Computed values

DFT (r2SCAN) predicts that N at the coincidence interface of Ru(0001) with N-terminated WC-type TaN(0001) (substituting on the most compressed Ru site, one solute atom per 1.01 nm², matched at 16:13 surface cells, rotated by 13.9°, TaN strained by 2.2% and 2.2%) (remark: not checked against measurements; an idealized interface, with no sites tried inside the TaN; the solute relaxes over 1 Å off that site) has an E_seg relative to an interstitial site in bulk Ru (negative if bound) of -0.36 eV.